r²SCAN predicts that a (100) film of SrSnP (about 9 Å thick (on the ordered crystal's own axes), with Al for the outermost Sn) (remark: doubtful) has a density of states within about 0.2 eV of the Fermi level of 0.265 states/eV per atom.

GGA-PBE predicts that Al₄AsP₃ in P4̄3m has an electron effective mass of 0.30 electron masses.

r2SCAN+rVV10 predicts that ZrRuP in Pnma has a formation energy of -1.2 eV per atom.

MACE-MPA-0+D3(BJ) (machine-learned potential) predicts that a neutral N vacancy (next to 1 In and 5 Sc) in Sc4InN5 in I4/m (30-atom cell, from the pure elements) has a formation energy of 3.2 eV.

DFT-LDA predicts that V substituting for Mo (site 2 of 2) in W2Mo2SSe7 in Cm (25% V) (remark: doubtful: the moment doesn't fit the electron count, so bands are partly filled on this k-mesh) has a net spin moment of the cell of 0.548 μB and a largest spin moment on one atom of 0.201 μB.

PBEsol+D3 predicts that a (100)-oriented surface of Ag₃Sb in Pmmn (t_film = 9.8 Å) has a density of states within about 0.2 eV of the Fermi level of 0.209 states/eV per atom.

DFT-LDA predicts that a neutral vacant silicon site (next to 4 Co, 2 Ni and 2 Si) in CoNiSi₂ in Pmc2₁ (32-atom cell, μi = μi(pure element)) (remark: doubtful: it includes the strain energy of another functional's geometry) has a formation energy of 3.8 eV.

HSE06@PBE gives a (101̄0)-oriented surface of cinnabar HgTe (t_film = 15.1 Å) a calculated band gap of 1.4 eV. Experiment gives bulk HgTe (phase not stated) a band gap of 0.0 eV (zero-gap material).

DFT-LDA predicts that a (010)-oriented surface of Mg₄ZnO₅ in Immm (t_film = 4.2 Å) has a calculated band gap of 2.6 eV.

GGA-PBEsol predicts that a (112̄0)-oriented surface of CdSnPAs in R3m (t_film = 6.4 Å) has a work function of 5.1 eV.

DFT-LDA gives a (001)-oriented surface of W₂MoSi₆ in Immm (t_film = 19.4 Å) a work function of 4.9 eV.

GGA-PBE gives lead on the gallium site (6-fold site) in GaAlO₃ in R3 (substitution level 1/8) a lattice constant a of 5.075 Å, a lattice constant c of 13.80 Å, a mean distance from the doped site to its 6 nearest neighbours of 2.277 Å and a change in volume per atom of 4.369 %.

GGA-PBEsol gives Hf₂ZrCN₂ in P3m1 a lattice constant a of 3.223 Å and a lattice constant c of 7.883 Å.

GGA-PBE gives C substituting for N (next to 6 Hf) in Hf3Zr2N5 in C2/m (1 in 15) a density of states within about 0.4 eV of the Fermi level of 0.299 states/eV per atom.

GGA-PBEsol gives the (10-10) surface of C14 HfAl2 in P63/mmc (4.5 Å film) a mean distance to the nearest neighbour of 2.687 Å, a distance between the film's outermost nuclei of 3.338 Å and a shortest distance between two atoms of 2.500 Å.

r²SCAN gives a slab model of the (001) surface of W₂Mo₅ (approximately 10 Å thick, {411} in cubic notation, with niobium replacing the outermost molybdenum) a density of states within about 0.2 eV of the Fermi level of 0.755 states/eV per atom.

GGA-PBE gives a neutral vacant cadmium site (next to 3 Se and 1 Te) in Cd₃SeTe₂ in P3m1 (periodic cell with 24 atoms) (remark: doubtful: the moment doesn't fit the electron count, so bands are partly filled on this k-mesh) a calculated widest gap near the Fermi level of 0.752 eV and a calculated gap between filled and empty levels of 0.000 eV.

r²SCAN predicts that neutral copper in an interstitial position in Pb₆SiO₈ in P6₃mc (30-atom cell, μi = μi(pure element)) (remark: doubtful: it includes the strain energy of another functional's geometry) has a formation energy of 1.7 eV.

GGA-PBE gives a neutral vacant silicon site (site 1 of 2) in CaZrCo₄Si₄ in C2/m (periodic cell with 30 atoms) a density of states within about 0.4 eV of the Fermi level of 0.659 states/eV per atom.

r²SCAN gives a (100)-oriented surface of tetragonal ZrO₂ (t_film = 3.6 Å) a calculated band gap of 4.1 eV. As measured, bulk ZrO2 (tetragonal, P42/nmc) has a band gap of 5.8 eV.

r²SCAN gives PdAu in P4/nmm a mean Fermi velocity of 4.212 10⁵ m/s.

GGA-PBEsol predicts that a (112̄0)-oriented surface of NiCo₂SiGe in P3m1 (t_film = 7.6 Å) has a mean distance to the nearest neighbour of 2.306 Å, a distance between the film's outermost nuclei of 5.981 Å and a shortest distance between two atoms of 2.182 Å.

SCAN predicts that GaAl2P2As in Imm2 has a hole mass (harmonic mean over directions) of 0.291 m_e.

GGA-PBE predicts that a (110)-oriented surface of Fe₂CoPd in P4/mmm (t_film = 7.8 Å) has a magnetic moment of 2.0 μB per atom.